Computed values

Calculations on zirconium trisulfide (001) (P2$_1$/m) (2 S termination above Zr) with r²SCAN+rVV10 yield a work of cleavage of 20.7 meV/Å² and a direction-averaged surface stress (tensile positive) of -0.1 N/m.
Calculations on platinum sesquisulfide (0001) (R-3m) (S termination above Pt, S and S) with r²SCAN+rVV10 yield a work of cleavage of 26.3 meV/Å² and a direction-averaged surface stress (tensile positive) of 0.7 N/m.
With r²SCAN+rVV10, we obtain for copper(I) telluride (001) (C2/m) (Te termination above Cu) a work of cleavage of 25.2 meV/Å² and a direction-averaged surface stress (tensile positive) of 0.0 N/m.
Calculations on Ni$_5$AsTe$_2$ (001) (I4/mmm) (Te termination above 2 Ni) with r²SCAN+rVV10 yield a work of cleavage of 31.8 meV/Å² and a direction-averaged surface stress (tensile positive) of 0.3 N/m.
Calculations on C$_9$H$_4$MnN$_2$O$_4$ (10-2) (P2$_1$/c) (OH termination above H) with r²SCAN+rVV10 yield a work of cleavage of 29.6 meV/Å² and a direction-averaged surface stress (tensile positive) of 0.2 N/m.
Calculations on zirconium silicon telluride (001) (P4/nmm) (Te termination above Zr) with r²SCAN+rVV10 yield a work of cleavage of 30.1 meV/Å² and a direction-averaged surface stress (tensile positive) of 0.4 N/m.
Calculations on BiSiSe$_3$ (0001) (R-3) (3 Se termination above Si) with r²SCAN+rVV10 yield a work of cleavage of 16.8 meV/Å² and a direction-averaged surface stress (tensile positive) of 0.1 N/m.
With r²SCAN+rVV10, we obtain for C$_{12}$H$_{10}$N$_2$O$_4$SZn (010) (C2/c) (2 O termination above S, 2 O, half a plane of H, Zn, C$_2$H$_2$, C$_2$N$_2$ and C$_4$H$_2$) a work of cleavage of 54.6 meV/Å², an occupied surface-state energy relative to the VBM of 1.92 eV and a direction-averaged surface stress (tensile positive) of -0.3 N/m.